DFT results

LaZr2Sn (001) in Cmcm, orthorhombic, film 6.6 angstroms in thickness; r2SCAN meta-GGA; electron work function 3.37 eV
Hf2Ni9As in P4/mmm, Mo substituting for Hf, 1 in 8; r2SCAN meta-GGA; ΔE_sub 2.35 eV
Ag2CdSiS4 in Pmn2_1, orthorhombic, gallium dopant on a silicon site, substituted fraction x = 1/4; PET-OMat-S (machine-learned potential); ΔE_sub 0.48 eV
ordered In0.5Al0.5S in I4/mcm, tetragonal; DFT (PBEsol); density of electronic states g(E) within roughly 0.4 eV on either side of the Fermi level 0.091 states/eV per atom